Simulation summary

monoclinic hafnium oxide, Li at an interstitial site complexed with a Ti-on-Hf substitution (Li_i–Ti_Hf), charge 0, spin 1/2, about C1 symmetry, nucleus: Hf with 7 O at 2.04 to 2.25 Å, 3.37 Å from the atom with the most spin by PBEsol on HSE06 geometries (remark: hardly checked against measurements for such a metal; the isotropic part lacks core polarization) -> ¹⁷⁷Hf Fermi contact hyperfine interaction 8.17 MHz, ¹⁷⁷Hf anisotropic hyperfine parameter b (A∥ = a + 2b) -0.24 MHz